Calculated properties

tetragonal Sr2TiSnO6 in P4/m, (110)-plane biaxial strain: -2.25%, cell clamped out of plane by PET-OMat-S (machine-learned potential) => energy relative to the unstrained cell 16.79 meV/atom, mean in-plane stress, positive in tension -9.733 GPa
hexagonal Cs2YAsSe in P-6m2, under uniaxial strain of +2.4% in the [11-20] direction by PET-OMat-S (machine-learned potential) (remark: doubtful: it relaxed to a cell whose proportions differ from the given one's by over 8%) => energy relative to the unstrained cell 0.126 meV/atom, uniaxial stress, positive in tension 0.031 GPa
In5GaP6 in Pm, -3% uniaxial strain along [010] by PET-OMat-S+D3(BJ) (machine-learned potential) => energy relative to the unstrained cell 6.332 meV/atom, uniaxial stress, positive in tension -2.794 GPa
zinc-blende SiGe in F-43m, +2.4% biaxial strain in the (110) plane by PET-OMAD-S (machine-learned potential) => energy relative to the unstrained cell 11.98 meV/atom, mean in-plane stress, positive in tension 3.716 GPa